Sc2SnGe (space group C2/m) / DFT-r2SCAN (remark: the magnetic order is undecided) / magnetic moment per atom: 0.05 Bohr magnetons per atom